Calculated properties

Q: What does r2SCAN give for ZnAuBa (Immm, no. 71)?
A: The ε″ (interband, 0.5 eV) is 50, the ε″ (interband, 0.75 eV) is 32, the ε″ (interband, 1 eV) is 29, the ε″ (interband, 1.25 eV) is 21, the ε″ (interband, 1.5 eV) is 18 and the ε″ (interband, 2 eV) is 10.